Calculations on a Zr atom (bonded to 3 N and C, and to 3 O of the surface) of intact adsorbed ZrCp(NMe2)3 on clean α-Al2O3(0001) slab (coverage = 0.73/nm2) with HSE06 ΔSCF on r2SCAN+rVV10 geometries (remark: not checked against measurements; partly dissociated, with a bond stretched by over 18%; at best metastable, as a reacted form is lower; less sure for a transition metal in a compound) yield a core-level Zr 3d5/2 binding-energy shift (relative to Zr bonded to 3 N and 5 C in gaseous ZrCp(NMe2)3) of 1.44 eV.
Calculations on a Zr atom (in C6H18N3Zr; bonded to 3 N, and to 2 O of the surface) of the adsorbed product of the step O-H* + Zr(NMe2)4 → O-Zr(NMe2)3* + HNMe2 on hydroxylated α-cristobalite SiO2(101) (single silanols, 4.9 OH/nm²) (coverage = 0.61/nm2) with PBEsol ΔSCF on r2SCAN+rVV10 geometries (remark: not checked against measurements; the product may have lower forms; less sure for a transition metal in a compound) yield a core-level Zr 3d5/2 binding-energy shift (relative to Zr bonded to 4 N in gaseous Zr(NMe2)4) of 0.92 eV.
Calculations on a surface Zr atom (bonded to 6 O, and to N of the adsorbate; 0.9 Å below the adsorbate-free surface's top heavy atom; one of 2 alike) beside intact adsorbed HfCp(NMe2)3 on bare monoclinic ZrO2(-111) (coverage 0.75 per nm²) with r2SCAN ΔSCF on r2SCAN+rVV10 geometries (remark: its lab check passed, but had no case like this; less sure for a transition metal in a compound) yield a binding energy offset of the zirconium 3d5/2 photoemission peak from the substrate's own peak of -0.30 eV, an initial-state term of ΔE_B(Zr 3d5/2) relative to the substrate line of -0.26 eV and a final-state component of the Zr 3d5/2 CLS (referenced to the substrate line) of -0.04 eV.
With PBEsol ΔSCF on r2SCAN+rVV10 geometries, we obtain for a Zr atom (bonded to O and 11 C) of gaseous methoxo(methyl)bis(methylcyclopentadienyl)zirconium (Zr(MeCp)2Me(OMe)) (free molecule) (remark: its lab check passed, but lacked some of these elements; less sure for a transition metal in a compound) an E_B(Zr 3d5/2) − E_B(Zr 3d5/2 of Zr bonded to 4 Cl in gas-phase ZrCl4) of -3.36 eV.
Calculations on a Zr atom (bonded to 4 N) of intact adsorbed Zr(NMe2)4 on bare Mo(110) (coverage 0.89 per nm²) with PBEsol ΔSCF on r2SCAN+rVV10 geometries (remark: not checked against measurements; less sure for a transition metal in a compound) yield a core-level Zr 3d5/2 binding-energy shift (relative to Zr bonded to 4 N in gaseous Zr(NMe2)4, after adding the adsorbate-free surface's work function) of -0.55 eV.
With r2SCAN ΔSCF on r2SCAN+rVV10 geometries, we obtain for a Zr atom (bonded to 3 N and 5 C) of intact adsorbed ZrCp(NMe2)3 on clean Ir(111) surface (coverage = 0.98/nm2) (remark: not checked against measurements; at best metastable, as a reacted form is lower; less sure for a transition metal in a compound) a core-level Zr 3d5/2 binding-energy shift (relative to Zr bonded to 3 N and 5 C in gaseous ZrCp(NMe2)3, after adding the adsorbate-free surface's work function) of 0.77 eV, an initial-state part of the Zr 3d5/2 shift (relative to Zr bonded to 3 N and 5 C in gaseous ZrCp(NMe2)3, after adding the adsorbate-free surface's work function) of 3.11 eV and a final-state (screening) part of the Zr 3d5/2 shift (relative to Zr bonded to 3 N and 5 C in gaseous ZrCp(NMe2)3, after adding the adsorbate-free surface's work function) of -2.34 eV.
Calculations on a Zr atom (bonded to 4 N, and to 3 Rh of the surface) of intact adsorbed Zr(NMe2)4 on clean Rh(111) surface (coverage = 1.01/nm2) with r2SCAN ΔSCF on r2SCAN+rVV10 geometries (remark: not checked against measurements; less sure for a transition metal in a compound) yield a core-level Zr 3d5/2 binding-energy shift (relative to Zr bonded to 4 N in gaseous Zr(NMe2)4, after adding the adsorbate-free surface's work function) of -0.06 eV, an initial-state part of the Zr 3d5/2 shift (relative to Zr bonded to 4 N in gaseous Zr(NMe2)4, after adding the adsorbate-free surface's work function) of 2.20 eV and a final-state (screening) part of the Zr 3d5/2 shift (relative to Zr bonded to 4 N in gaseous Zr(NMe2)4, after adding the adsorbate-free surface's work function) of -2.26 eV.
Calculations on a Zr atom (bonded to 3 N and 5 C) of intact adsorbed ZrCp(NMe2)3 on bare RuAl(110) (coverage 1.00 per nm²) with RPBE ΔSCF on r2SCAN+rVV10 geometries (remark: not checked against measurements; less sure for a transition metal in a compound) yield a core-level Zr 3d5/2 binding-energy shift (relative to Zr bonded to 3 N and 5 C in gaseous ZrCp(NMe2)3, after adding the adsorbate-free surface's work function) of -0.44 eV.
With RPBE ΔSCF on r2SCAN+rVV10 geometries, we obtain for a Zr atom (bonded to 2 Cl and 10 C) of gaseous dichlorobis(cyclopentadienyl)zirconium (ZrCp2Cl2) (free molecule) (remark: its lab check passed, but lacked some of these elements; less sure for a transition metal in a compound) an E_B(Zr 3d5/2) − E_B(Zr 3d5/2 of Zr bonded to 4 Cl in gas-phase ZrCl4) of -2.11 eV.
Calculations on a Zr atom (bonded to 4 N, and to Ni of the surface) of intact adsorbed Zr(NMe2)4 on bare NiAl(110) (coverage 1.08 per nm²) with PBEsol ΔSCF on r2SCAN+rVV10 geometries (remark: not checked against measurements; less sure for a transition metal in a compound) yield a core-level Zr 3d5/2 binding-energy shift (relative to Zr bonded to 4 N in gaseous Zr(NMe2)4, after adding the adsorbate-free surface's work function) of -0.02 eV.
With r2SCAN ΔSCF on r2SCAN+rVV10 geometries, we obtain for a Zr atom (in C6H18N3Zr; bonded to 3 N, and to 2 O of the surface) of reacted Zr(NMe2)4 (split into C6H18N3Zr (on Hf and O) and C2H7N (with H from the slab, with no bond to the surface)) on hydroxylated m-HfO2(-111) with terminal and bridging OH coverages of 2.3 and 2.3 nm⁻² (coverage = 0.76/nm2) (remark: not checked against measurements; other products may be lower; less sure for a transition metal in a compound) a core-level Zr 3d5/2 binding-energy shift (relative to Zr bonded to 4 N in gaseous Zr(NMe2)4) of 0.55 eV, an initial-state part of the Zr 3d5/2 shift (relative to Zr bonded to 4 N in gaseous Zr(NMe2)4) of 1.45 eV and a final-state (screening) part of the Zr 3d5/2 shift (relative to Zr bonded to 4 N in gaseous Zr(NMe2)4) of -0.90 eV.
With r2SCAN ΔSCF on r2SCAN+rVV10 geometries, we obtain for a Zr atom (bonded to 4 Cl, and to 5 Cu of the surface) of intact adsorbed ZrCl4 on clean Cu(111) surface (coverage = 1.14/nm2) (remark: not checked against measurements; less sure for a transition metal in a compound) a work-function-corrected Zr 3d5/2 binding energy shift vs. Zr with 4 bonded Cl neighbours in ZrCl4 vapour (Φ of the adsorbate-free surface added) of -3.91 eV, a zirconium 3d5/2 chemical shift (initial-state part, relative to zirconium bonded to 4 Cl in ZrCl4 vapour, after adding the work function of the surface without adsorbates) of -0.55 eV and a core-hole relaxation component of the zirconium 3d5/2 binding energy shift relative to Zr bonded to 4 Cl in an isolated ZrCl4 molecule, vacuum-aligned by adding the work function of the adsorbate-free slab of -3.36 eV.
Calculations on a Zr atom (bonded to 4 N, and to 3 Co of the surface) of intact adsorbed Zr(NMe2)4 on bare CoSi2(111), ending in a Si-Co-Si trilayer (coverage 0.91 per nm²) with PBEsol ΔSCF on r2SCAN+rVV10 geometries (remark: not checked against measurements; less sure for a transition metal in a compound) yield a core-level Zr 3d5/2 binding-energy shift (relative to Zr bonded to 4 N in gaseous Zr(NMe2)4, after adding the adsorbate-free surface's work function) of 0.57 eV.
With PBEsol ΔSCF on r2SCAN+rVV10 geometries, we obtain for a Zr atom (bonded to 3 N and 5 C, and to O of the surface) of intact adsorbed ZrCp(NMe2)3 on bare amorphous InGaZnO4 (coverage 0.86 per nm²) (remark: not checked against measurements; one small patch, and a learned potential made the glass; at best metastable, as a reacted form is lower; less sure for a transition metal in a compound) a core-level Zr 3d5/2 binding-energy shift (relative to Zr bonded to 3 N and 5 C in gaseous ZrCp(NMe2)3) of 1.28 eV.
Calculations on a Zr atom (bonded to 4 O) of gaseous tetrakis(tert-butoxo)zirconium (Zr(OtBu)4) (free molecule) with PBEsol ΔSCF on r2SCAN+rVV10 geometries (remark: its lab check passed, but lacked some of these elements; less sure for a transition metal in a compound) yield an E_B(Zr 3d5/2) − E_B(Zr 3d5/2 of Zr bonded to 4 Cl in gas-phase ZrCl4) of -2.83 eV.